Computed values

bare (001) surface of monoclinic ZrO2, surface Zr atom (bonded to 4 O, and to 2 O of the adsorbate; 0.8 Å below the adsorbate-free surface's top heavy atom) beside reacted acetylacetone (enol) (split into C5H7O2 (on Zr) and H (on O)), at a coverage of 0.93/nm² | PBEsol ΔSCF on r²SCAN+rVV10 geometries (remark: its lab check passed, but had no case like this; the surface is metastable, as it has a lower form; its calibration, in a metal, may not carry over; other products may be lower; less sure for a transition metal in a compound) | BE(Zr 3d5/2) relative to E_vac of the surface prior to adsorption (single-line experimental calibration): 186.88 eV